Simulation summary

tantalum nickel aluminum nitride Ta3NiAl2N (Fd-3m, no. 227) by r2SCAN -> per-atom electron population of the occupied Ta(5d) states 3.9, centroid of the occupied Ta 5d PDOS (EF = 0) -2.97 eV, per-atom electron population of the occupied Ni(3d) states 8.9, centroid of the occupied Ni 3d PDOS (EF = 0) -2.40 eV, per-atom electron population of the occupied Al(3p) states 2.5, centroid of the occupied Al 3p PDOS (EF = 0) -3.73 eV